Simulation summary

Task: estimate the r²SCAN result for WMo (#123).
Answer: density of electronic states g(E) within roughly 0.2 eV on either side of the Fermi level 0.488 states/eV per atom

Task: estimate the WC result for TaNb2B2 (P4/mbm) (+4.5% biaxial strain in the (001) plane, other dimensions held).
Answer: density of electronic states g(E) within roughly 0.2 eV on either side of the Fermi level 0.339 states/eV per atom